Computed values

Q: What does r2SCAN meta-GGA give for SrEu2UO6 (P21/c, No. 14)?
A: The EFG tensor eigenvalue V_zz for Sr is -7.54 ×10²¹ V/m², the (V_xx − V_yy)/V_zz at the Sr site is 0.84, the Sr quadrupolar coupling constant C_Q (absolute value) is 55.6 MHz and the highest pure quadrupole resonance frequency of strontium is 8.72 MHz.

Q: What does r2SCAN meta-GGA give for Ti4Ta2C3P3 (C2/c)?
A: The EFG tensor eigenvalue V_zz for Ta is -1.42 ×10²¹ V/m², the (V_xx − V_yy)/V_zz at the Ta site is 0.80, the Ta quadrupolar coupling constant C_Q (absolute value) is 109 MHz and the highest pure quadrupole resonance frequency of tantalum is 21.7 MHz.

Task: estimate the r²SCAN+rVV10 result for Rb2CdP2Se6 (P21/c).
Answer: EFG tensor eigenvalue V_zz for P 0.50 ×10²¹ V/m² and (V_xx − V_yy)/V_zz at the P site 0.80

Q: What does r2SCAN meta-GGA give for Pb2PtF8 (C2/m, No. 12)?
A: The EFG tensor eigenvalue V_zz for Pb is 18.1 ×10²¹ V/m² and the (V_xx − V_yy)/V_zz at the Pb site is 0.74.

Q: What does r2SCAN meta-GGA give for CaYPd5As2 (P4/mmm, No. 123)?
A: The EFG tensor eigenvalue V_zz for As is 14.9 ×10²¹ V/m², the (V_xx − V_yy)/V_zz at the As site is 0.00, the As quadrupolar coupling constant C_Q (absolute value) is 112 MHz and the highest pure quadrupole resonance frequency of arsenic is 55.9 MHz.

Task: estimate the r²SCAN+rVV10 result for La5Te5S2 (C2/m, No. 12).
Answer: EFG tensor eigenvalue V_zz for S -1.68 ×10²¹ V/m², (V_xx − V_yy)/V_zz at the S site 0.56, S quadrupolar coupling constant C_Q (absolute value) 2.83 MHz and highest pure quadrupole resonance frequency of sulfur 1.48 MHz

Q: What does r2SCAN meta-GGA give for WMn2B (Cmcm)?
A: The EFG tensor eigenvalue V_zz for B is 0.16 ×10²¹ V/m², the (V_xx − V_yy)/V_zz at the B site is 0.35, the B quadrupolar coupling constant C_Q (absolute value) is 0.161 MHz and the highest pure quadrupole resonance frequency of boron is 0.082 MHz.

Task: estimate the r²SCAN+U result for AgMnVCl6 (P-31c).
Answer: EFG tensor eigenvalue V_zz for V 7.48 ×10²¹ V/m², (V_xx − V_yy)/V_zz at the V site 0.00, V quadrupolar coupling constant C_Q (absolute value) 9.40 MHz, highest pure quadrupole resonance frequency of vanadium 2.01 MHz, EFG tensor eigenvalue V_zz for Cl -9.65 ×10²¹ V/m² and (V_xx − V_yy)/V_zz at the Cl site 0.63

Task: estimate the r²SCAN+rVV10 result for SrBi3 (Immm, No. 71).
Answer: EFG tensor eigenvalue V_zz for Sr 1.94 ×10²¹ V/m², (V_xx − V_yy)/V_zz at the Sr site 0.82, Sr quadrupolar coupling constant C_Q (absolute value) 14.3 MHz and highest pure quadrupole resonance frequency of strontium 2.25 MHz

Q: What does r2SCAN meta-GGA give for Sr2LaF7 (P3m1, No. 156)?
A: The EFG tensor eigenvalue V_zz for La is 6.04 ×10²¹ V/m², the (V_xx − V_yy)/V_zz at the La site is 0.00, the La quadrupolar coupling constant C_Q (absolute value) is 30.1 MHz and the highest pure quadrupole resonance frequency of lanthanum is 6.44 MHz.

Q: What does r²SCAN+rVV10 give for C14H11F6N2OP (P-1, No. 2)?
A: The EFG tensor eigenvalue V_zz for P is -0.42 ×10²¹ V/m², the (V_xx − V_yy)/V_zz at the P site is 0.80, the EFG tensor eigenvalue V_zz for O is -13.8 ×10²¹ V/m², the (V_xx − V_yy)/V_zz at the O site is 0.48, the O quadrupolar coupling constant C_Q (absolute value) is 8.55 MHz and the highest pure quadrupole resonance frequency of oxygen is 2.46 MHz.

Task: estimate the r2SCAN meta-GGA result for Ti3ZnN (Pm-3m, No. 221).
Answer: EFG tensor eigenvalue V_zz for Ti -8.77 ×10²¹ V/m², (V_xx − V_yy)/V_zz at the Ti site 0.00, Ti quadrupolar coupling constant C_Q (absolute value) 52.4 MHz, highest pure quadrupole resonance frequency of titanium 11.2 MHz, EFG tensor eigenvalue V_zz for Zn 0.00 ×10²¹ V/m² and EFG tensor eigenvalue V_zz for N 0.00 ×10²¹ V/m²

Q: What does r2SCAN meta-GGA give for Y2Fe2C3 (C2/m, No. 12)?
A: The EFG tensor eigenvalue V_zz for Y is 8.68 ×10²¹ V/m², the (V_xx − V_yy)/V_zz at the Y site is 0.07, the EFG tensor eigenvalue V_zz for Fe is -1.57 ×10²¹ V/m² and the (V_xx − V_yy)/V_zz at the Fe site is 0.50.

Task: estimate the r2SCAN meta-GGA result for Rb3KSb2O5 (Cm, No. 8).
Answer: EFG tensor eigenvalue V_zz for K 6.20 ×10²¹ V/m², (V_xx − V_yy)/V_zz at the K site 0.17, K quadrupolar coupling constant C_Q (absolute value) 9.04 MHz and highest pure quadrupole resonance frequency of potassium 4.54 MHz

Q: What does r2SCAN meta-GGA give for W5Sb4 (I4/m, No. 87)?
A: The EFG tensor eigenvalue V_zz for Sb is -18.8 ×10²¹ V/m², the (V_xx − V_yy)/V_zz at the Sb site is 0.76, the Sb quadrupolar coupling constant C_Q (absolute value) is 246 MHz and the highest pure quadrupole resonance frequency of antimony is 67.8 MHz.

Q: What does r²SCAN+rVV10 give for Rb2TeSe4 (C2/m, No. 12)?
A: The EFG tensor eigenvalue V_zz for Se is 49.0 ×10²¹ V/m² and the (V_xx − V_yy)/V_zz at the Se site is 0.78.

Q: What does r2SCAN meta-GGA give for Sr2RuRh3Si4 (P-4m2, No. 115)?
A: The EFG tensor eigenvalue V_zz for Sr is -6.22 ×10²¹ V/m², the (V_xx − V_yy)/V_zz at the Sr site is 0.08, the Sr quadrupolar coupling constant C_Q (absolute value) is 45.8 MHz, the highest pure quadrupole resonance frequency of strontium is 7.64 MHz, the EFG tensor eigenvalue V_zz for Ru is 3.91 ×10²¹ V/m² and the (V_xx − V_yy)/V_zz at the Ru site is 0.00.

Q: What does r2SCAN meta-GGA give for YCoIrGe2 (I-4m2, No. 119)?
A: The EFG tensor eigenvalue V_zz for Y is -3.41 ×10²¹ V/m², the (V_xx − V_yy)/V_zz at the Y site is 0.01, the EFG tensor eigenvalue V_zz for Co is -3.12 ×10²¹ V/m², the (V_xx − V_yy)/V_zz at the Co site is 0.05, the Co quadrupolar coupling constant C_Q (absolute value) is 31.6 MHz and the highest pure quadrupole resonance frequency of cobalt is 6.78 MHz.

Task: estimate the r²SCAN+rVV10 result for NaBaLaBr6 (P-31c).
Answer: EFG tensor eigenvalue V_zz for Na -0.029 ×10²¹ V/m², (V_xx − V_yy)/V_zz at the Na site 0.00, Na quadrupolar coupling constant C_Q (absolute value) 0.072 MHz, highest pure quadrupole resonance frequency of sodium 0.036 MHz, EFG tensor eigenvalue V_zz for Ba 1.34 ×10²¹ V/m² and (V_xx − V_yy)/V_zz at the Ba site 0.00

Task: estimate the r2SCAN meta-GGA result for Sc5Zn2Sb (I4/mcm).
Answer: EFG tensor eigenvalue V_zz for Zn -4.36 ×10²¹ V/m², (V_xx − V_yy)/V_zz at the Zn site 0.59, Zn quadrupolar coupling constant C_Q (absolute value) 12.9 MHz, highest pure quadrupole resonance frequency of zinc 3.64 MHz, EFG tensor eigenvalue V_zz for Sb -4.97 ×10²¹ V/m² and (V_xx − V_yy)/V_zz at the Sb site 0.00

Task: estimate the r²SCAN+U+rVV10 result for K2PbVCl6 (P-1, No. 2).
Answer: EFG tensor eigenvalue V_zz for K -1.04 ×10²¹ V/m², (V_xx − V_yy)/V_zz at the K site 0.50, K quadrupolar coupling constant C_Q (absolute value) 1.52 MHz, highest pure quadrupole resonance frequency of potassium 0.790 MHz, EFG tensor eigenvalue V_zz for Pb 3.39 ×10²¹ V/m² and (V_xx − V_yy)/V_zz at the Pb site 0.57

Task: estimate the r2SCAN meta-GGA result for LaMg3In2 (C2/m, No. 12).
Answer: EFG tensor eigenvalue V_zz for La 6.48 ×10²¹ V/m², (V_xx − V_yy)/V_zz at the La site 0.02, La quadrupolar coupling constant C_Q (absolute value) 32.3 MHz and highest pure quadrupole resonance frequency of lanthanum 6.91 MHz

Task: estimate the r2SCAN meta-GGA result for LaRuAl3 (P63/mmc, No. 194).
Answer: EFG tensor eigenvalue V_zz for Ru -2.93 ×10²¹ V/m², (V_xx − V_yy)/V_zz at the Ru site 0.00, Ru quadrupolar coupling constant C_Q (absolute value) 32.6 MHz and highest pure quadrupole resonance frequency of ruthenium 9.77 MHz

Q: What does r2SCAN meta-GGA give for Cu6GeMoS8 (F-43m, No. 216)?
A: The EFG tensor eigenvalue V_zz for Cu is -4.77 ×10²¹ V/m², the (V_xx − V_yy)/V_zz at the Cu site is 0.50, the Cu quadrupolar coupling constant C_Q (absolute value) is 25.4 MHz, the highest pure quadrupole resonance frequency of copper is 13.2 MHz, the EFG tensor eigenvalue V_zz for Ge is 0.00 ×10²¹ V/m² and the EFG tensor eigenvalue V_zz for Mo is 0.00 ×10²¹ V/m².